- KGaSe2 (C2/c), S substituting for Se, 1 in 16: HSE06 calculated maximum bandgap in the neighbourhood of the Fermi energy 3.414 eV, calculated HOMO-LUMO energy gap ΔE_HL 3.414 eV
- KBaHgSb (F-43m, no. 216), (110) slab, 14.4-Å-thick slab: r2SCAN+rVV10 E_surf 0.49 J m⁻²
- Ti₂Zn₅Sn (Pbam, no. 55), Cd on the Zn site (site 3 of 3), site fraction 1/20: r2SCAN substitution energy 0.50 eV
- CaFeSbO₅ (C2/c, no. 15), neutral Xe interstitial, supercell size: 32 atoms: PBEsol total spin moment m_s of the cell 0.000 μB, maximum spin magnetic moment on a single atom 3.654 μB
- TaIrRhZn (I-4m2, no. 119), neutral Ta antisite on the Zn site, supercell size: 32 atoms, reference: pure elements: HSE06 (remark: doubtful: it includes the strain energy of another functional's geometry) E_form 0.98 eV
- Au₃Ag₂In (Pmmn, no. 59), neutral Ag vacancy, supercell size: 24 atoms, reference: pure elements: PBEsol E_form 0.59 eV
- InB₃P₂As₂ (Amm2, no. 38), neutral P antisite on the As site, supercell size: 72 atoms, reference: pure elements: GAM (remark: doubtful: it includes the strain energy of another functional's geometry) E_form -0.57 eV
- HgZn₂S₃ (P3m1, no. 156), (11-20) slab, 7.8-Å-thick slab: HSE06 calculated bandgap 2.62 eV
- Ta₅V₅Si₆ (Amm2, no. 38), neutral Ta vacancy (next to 5 Si, 6 Ta and 4 V), supercell size: 32 atoms, reference: pure elements: optB88-vdW (remark: doubtful: it includes the strain energy of another functional's geometry) E_form 2.35 eV
- BaRuIrAs2 (I-4m2): r2SCAN+SOC (remark: doubtful: it includes the strain energy of another functional's geometry) E_form -0.81 eV per atom
- Ni₅As (C2/m, no. 12): PET-OMat-S (machine-learned potential) E_form -0.10 eV per atom
- TaNiGe (Pnma, no. 62), (010) slab, 7.5-Å-thick slab: HSE06 (remark: doubtful: it includes the strain energy of another functional's geometry) E_surf 2.55 J m⁻²
- Fr2RbLuF6 (Fm-3m), (110) surface, 13.6 Å film: HSE06 average nearest-neighbour interatomic distance 2.387 angstrom, film thickness measured between the outermost atomic centers 12.57 angstrom, shortest interatomic contact 2.096 angstrom
- wolframite-type scandium tantalate, K on the Sc site, site fraction 1/8: r2SCAN+rVV10 total spin moment m_s of the cell 2 μB, maximum spin magnetic moment on a single atom 0.478 μB
- Ta₂Mo₃ (R-3m, no. 166), neutral Mo vacancy (next to 4 Mo and 4 Ta), supercell size: 35 atoms: PBEsol D(E) averaged from about 0.4 eV below to about 0.4 eV above E_F 0.629 states/eV per atom
- MnNiSn (F-43m, no. 216), (110) slab, 10.2-Å-thick slab: optB86b-vdW (remark: doubtful: it includes the strain energy of another functional's geometry) E_surf 1.53 J m⁻²
- Gd₂O₂Te (gadolinium oxytelluride) (I4/mmm, no. 139): r2SCAN maximum spin magnetic moment on a single atom 6.754 μB
- η-Fe₅Si₃, Ga on the Fe site (15-fold site), site fraction 1/20: r2SCAN+rVV10 substitution energy 1.01 eV
- Ni₄ZnAl₃ (P4/mmm, no. 123), Ga on the Al site (site 1 of 2), site fraction 1/12: vdW-DF3-opt2 D(E) averaged from about 0.4 eV below to about 0.4 eV above E_F 0.466 states/eV per atom
- BaSrMgZnN (Pmmm, no. 47): PBEsol B_0 42 GPa
- Y4Ru2Ag (R-3m), (10-11) surface, 8.2 Å film: optB88-vdW WF 2.63 eV
- BaNbAs (P4/nmm, no. 129), neutral O interstitial, supercell size: 24 atoms: PBEsol D(E) averaged from about 0.4 eV below to about 0.4 eV above E_F 0.446 states/eV per atom
- Ti₂Pt₂NiCuZn₂ (P-4m2, no. 115): PBEsol+DMFT largest screened d-shell local moment in the paramagnetic phase 0.166 μB, maximum instantaneous local moment of a d shell 1.617 μB
- Hf₂TaC₂N (P3m1, no. 156), (11-20) slab, 9.6-Å-thick slab: r2SCAN+SOC (remark: doubtful: it includes the strain energy of another functional's geometry) E_surf 3.31 J m⁻²